Calculated properties

formula & space group & case & functional & remark & result \\
\hline
pristine GaN(10$\bar{1}$0) & - & Si atom (in C4H13N2Si; bonded to H and 2 N, and to N of the surface) of reacted SiH(NMe2)3 (split into C4H13N2Si (on Ga and N) and C2H6N (on Ga)), coverage 1.01 per nm² & r2SCAN on r2SCAN+rVV10 geometries & other products may be lower & Bader charge of Si (ground state) 2.92 e; Bader charge of Si (with the core hole, counting its charge) 2.58 e; adsorbate's gain of Bader electrons with the core hole (which overstates the charge transfer) 0.42 \\
monoclinic Ga$_{2}$O$_{3}$ & - & Ti$_\text{Ga}$-V$_\text{O}$ complex, on the Ga site with 6 O neighbours at a mean 2.00 Å and the O site with 3 Ga neighbours at a mean 1.87 Å, net spin 1 μB at charge +2 and 0 μB at charge +1, in a metastable form at charge +2 & DFT-r2SCAN & one charge is never the lowest (negative U); the pair isn't bound at some charges; the host also self-traps holes; such energies were too low in their lab check & vertical photoionization energy (hole release from charge +2) 2.08 eV \\
In-Ga-Zn oxide (amorphous, 3:1:1 metal atomic ratio) & - & O atom (bonded to 3 In and 1 Zn; 2.64 Å from the defect) at an O vacancy holding one H (charge +1; as H on metal; the missing O was bonded to 3 In and 1 Zn; nearest metals In at 2.1 Å, In at 2.2 Å, Zn at 2.2 Å, In at 2.4 Å and Ga at 2.9 Å) & DFT-r2SCAN & not checked against measurements; a learned potential made the glass; without the cell's charged background, about 0.2 eV higher per unit of positive charge; with the core hole its sign may differ & initial-state O 1s binding-energy shift (relative to its element's mean in the defect-free film) 0.74 eV; initial-state O 1s binding-energy shift (relative to the same atom without the defect) 0.59 eV \\
non-crystalline Ga-Zn oxide of metal composition Ga:Zn = 1:2 & - & O atom (neighbours Ga at 1.81 Å (which has 4 O), Zn at 1.93 Å (4 O), Zn at 2.02 Å (5 O), Zn at 2.10 Å (5 O)), defect-free, quenched sample 3, 1 eV broadening, energy scale calibrated to ZnO's measured peak & r2SCAN with a full core hole & such values missed their lab check; a learned potential made the glass & onset of the O K-edge absorption (where the cross-section reaches 0.25 Mb) 532.14 eV; centroid of the O K-edge absorption (over 528 to 548 eV) 539.02 eV; peak energy of the O K-edge absorption (1st of 4 peaks) 534.9 eV; peak energy of the O K-edge absorption (2nd of 4 peaks) 537.2 eV; peak energy of the O K-edge absorption (3rd of 4 peaks) 540.7 eV; peak energy of the O K-edge absorption (4th of 4 peaks) 542.3 eV \\
Ru(0001) at a terrace loading of 1.0 I/nm² & - & etch step *RuI + *I → RuI2(g) (the Ru is an adatom, and takes I from the terrace), 1.01 nm² cell & RPBE//r2SCAN+rVV10 & not checked against measurements; its electronic state is in doubt; the initial surface has a lower form & reaction energy (to the adsorbed products, before desorption) -0.06 eV \\
bond-switching model of amorphous SiO$_{2}$ at normal density & - & reaction Si-O + HCl → Si-Cl + H-O of one molecule with one Si-O bond, at one 1.61 Å bond picked as typical, with the attacked Si bonded to 4 O, and the leaving O to 2 Si at an angle of 146° to the bond, at the transition state & r2SCAN+rVV10 & the glass is a bond-switching model; the attacked bond doesn't fully break & imaginary wavenumber with the rest of the glass held still 99 cm-1; distance from the attacked Si to the leaving O 1.79 Å; distance from the attacked Si to the molecule's Cl 2.47 Å; distance from the molecule's Cl to the transferred H 1.70 Å; distance from the leaving O to the transferred H 1.06 Å \\
dissociation of adsorbed SiH$_{2}$Cl$_{2}$ into SiH$_{2}$Cl* and Cl* on Si-terminated CoSi$_{2}$(111) bearing 1.8 PF$_{3}$ per nm² & - & 1.12 nm² cell & optB88-vdW//rev-vdW-DF2 & the same calculation in rev-vdW-DF2 missed its lab check on clean surfaces' barriers & activation barrier from the adsorbed reactant 0.81 eV; reverse activation barrier from the separately adsorbed products 1.26 eV; energy of the transition state relative to the gas-phase reactant 0.26 eV \\
non-crystalline In-Ga oxide of metal composition In:Ga = 1:5 & - & Ga atom (bonded to 5 O; 3.57 Å from the defect) at interstitial H (charge -1; as H on metal; nearest metals Ga at 1.5 Å, Ga at 2.7 Å, Ga at 2.8 Å, Ga at 2.9 Å and Ga at 3.1 Å) & DFT-r2SCAN & such values missed their lab check; a learned potential made the glass; usually not the lowest form at this charge & quadrupole coupling C_Q of ⁷¹Ga 19.7 MHz; field-gradient asymmetry η 0.10 \\
Si$_{2}$CN$_{4}$ & Aea2, #41 & Cu$_\text{Si}$ & r2SCAN with HSE06 band edges & less sure for a partly filled d or f shell; the host's gap may be too narrow; this method missed its lab check & transition level above valence band (+2/+1) 0.75 eV; transition level below conduction band (+2/+1) 5.02 eV; transition level above valence band (+1/0) 1.06 eV; transition level below conduction band (+1/0) 4.71 eV; transition level above valence band (0/-1) 1.33 eV; transition level below conduction band (0/-1) 4.44 eV \\
diamond (C) & - & Hf$_\text{C}$, charge +1, spin 1/2, about Cs symmetry & DFT-HSE06 & - & net spin on all the C atoms 0.87 electrons; net spin on all the Hf atoms 0.13 electrons \\
gaseous WCl2(OH) & - & name: dichloro(hydroxo)tungsten & binary-encounter-Bethe (BEB) theory on G0W0 levels//ωB97X-D3(BJ) & not checked against measurements & total electron-impact ionization cross section at 70 eV 14.4 Å²; total electron-impact ionization cross section at 100 eV 13.9 Å²; total electron-impact ionization cross section at 200 eV 11.0 Å²; total electron-impact ionization cross section at 500 eV 6.42 Å²; total electron-impact ionization cross section at 1000 eV 3.88 Å² \\
non-crystalline In-Ga oxide of metal composition In:Ga = 3:1 & - & O atom (bonded to 2 In and 1 Ga; 3.89 Å from the defect) at interstitial H (charge +1; as a hydroxyl; nearest metals Ga at 2.2 Å, In at 2.6 Å, In at 2.6 Å, In at 2.7 Å and In at 2.7 Å) & LAK on r2SCAN geometries & such values missed their lab check; a learned potential made the glass & quadrupole coupling C_Q of ¹⁷O 3.62 MHz \\
F-terminated bixbyite Y$_{2}$O$_{3}$(111) (fluorinated, 3.1 bridging F nm⁻²) with an additional 2.1 HF nm⁻² adsorbed & - & 1.94 nm² cell & r2SCAN+rVV10 & from a provisional projection & mean ICOHP of the intact back bonds to F, O before the modification (surface Y bonded to 1 F of the added atoms) -3.62 eV; mean ICOHP of the intact back bonds to F, O after the modification (surface Y bonded to 1 F of the added atoms) -3.35 eV \\
Ti2N & P42/mnm & Ar trapped at a vacancy of N, Ar next to 6 Ti & r2SCAN+rVV10 on rescaled r2SCAN geometries & not checked against measurements & binding energy of interstitial Ar to the vacancy (positive if they attract, without zero-point energy) 1.10 eV; binding energy of interstitial Ar to the vacancy (positive if they attract, with zero-point energy from r2SCAN) 1.09 eV \\
OH-terminated amorphous HfO$_{2}$ (6.7 OH nm⁻²) & - & O atom (bonded to C, and to Hf of the surface; accepting an H bond from O) of intact adsorbed HCHO, coverage 0.84 per nm² & r2SCAN ΔSCF on r2SCAN+rVV10 geometries & not checked against measurements; one small patch, and a learned potential made the glass; at best metastable, as a reacted form is lower; a bond of the surface opens & core-level O 1s binding-energy shift (relative to O bonded to C in gaseous HCHO) -3.37 eV; initial-state part of the O 1s shift (relative to O bonded to C in gaseous HCHO) -1.15 eV; final-state (screening) part of the O 1s shift (relative to O bonded to C in gaseous HCHO) -2.22 eV \\
Ta$_{3}$B$_{4}$ & Immm, #71 & - & DFT-r2SCAN & not checked against measurements & squared Drude plasma energy (along a) 44.3 eV²; squared Drude plasma energy (along b) 35.8 eV²; squared Drude plasma energy (along c) 32.0 eV² \\
inward migration of oxygen at the Si/Ti-terminated (0001) surface of Ti$_{5}$Si$_{3}$ & - & the most weakly bound atom of an adsorbed layer of 10.4 O atoms/nm² (5 per cell), with the others left on the surface, from its most stable site up to 2.15 Å deep to that 2.15 to 4.3 Å deep & r2SCAN+rVV10 on rescaled rev-vdW-DF2 geometries & not checked against measurements; the slab may have a lower magnetic state & overall barrier (without zero-point energy) 2.46 eV \\
Ruddlesden-Popper Sr5Ti4O13 with 2 Ca for Sr in 2 formula units & - & lowest arrangement found, stress-free, space group Cc, the ideal Ruddlesden-Popper cell's axes a ≤ b & DFT-PBEsol & not checked against measurements & lattice constant a 3.889 Å; lattice constant b 3.889 Å; lattice constant c 35.297 Å; volume per formula unit 266.93 Å³; mean bond angle at the anions that join octahedra 170.3 degrees; largest deviation of a cell angle from 90° 0.3 degrees \\
a Si dangling bond (backed by three N) with As in place of the Si near the interface of Si3N4 on the polar faces of Al0.25Ga0.75N & - & 1.0 Å into the amorphous Si3N4 from interface 2, the N face, (000-1), of Al0.25Ga0.75N against Si3N4 & HISS & one site in one model; not checked against measurements & passivation reaction energy (negative if exothermic) exchanging atoms with grey As and Si (Fermi level at mid-gap of Al0.25Ga0.75N) 2.51 eV \\
co-substituted orthorhombic Hf$_{0.5}$Zr$_{0.5}$O$_{2}$ (space group Pbcn, No. 60) with 6.25% Al occupancy of the cation sites and 3.12% H occupancy of the anion sites & - & stress-free, one quasi-random Hf15Zr15Al2O62H2 cell & r2SCAN+rVV10 & - & effective coordination number of O 2.9; mean bond length of O 2.068 Å; effective coordination number of H 2.9; mean bond length of H 2.206 Å \\
luzonite Ga$_{0.75}$Al$_{0.25}$As & P$\bar{4}$3m, #215 & C$_\text{Ga}$, an ordered alloy, with the pure elements as reservoirs & DFT-HSE06 & not checked against measurements & formation energy with Fermi level in mid gap 4.95 eV; most stable charge with Fermi level in mid gap 1 e; formation energy with Fermi level at valence band top (charge +1) 4.11 eV; formation energy with Fermi level at valence band top (charge 0) 5.33 eV; formation energy with Fermi level at valence band top (charge -1) 6.70 eV \\
M-phase (P21/c) Hf$_{0.5}$Zr$_{0.5}$O$_{2}$ (101) film with 3 layers of metal ions and vacuum on both sides & - & Hf and Zr in alternate planes, bare & r2SCAN+rVV10 & not checked against measurements; the film left that phase as it relaxed, and what it became depends on the search & spacing between cation layers 2 and 3 (counted from the face with the higher vacuum level) 1.075 Å \\
gas-phase reaction VO(OiPr)3 → VO(OiPr)2 + OiPr & - & - & a collision-limit estimate on ωB97M(2)//PBE0-D3(BJ) & not checked against measurements & log10 of an upper bound on the high-pressure rate constant in s⁻¹ (200 °C) -21.3; log10 of an upper bound on the high-pressure rate constant in s⁻¹ (300 °C) -13.8; log10 of an upper bound on the high-pressure rate constant in s⁻¹ (400 °C) -8.5 \\
hydroxylated ($\bar{1}$11) surface of monoclinic ZrO$_{2}$ with 4.5 bridging OH groups per nm² & - & surface Zr atom (bonded to 6 O; 1.3 Å below the adsorbate-free surface's top heavy atom) beside the adsorbed product of the step O-H* + (O)2Zr(NMe2)2* → (O)3Zr(NMe2)* + HNMe2 (earlier: Zr(NMe2)4 binds at O-H and loses NMe2 as HNMe2, then the grafted group loses NMe2 as HNMe2 to another O-H), coverage 0.75 per nm² & HSE06 ΔSCF on r2SCAN+rVV10 geometries & its lab check passed, but had no case like this; the product may have lower forms; less sure, as electrons probably drifted into a level that the hole pulls down; less sure for a transition metal in a compound & core-level Zr 3d5/2 binding-energy shift (relative to the substrate's own line) 0.35 eV \\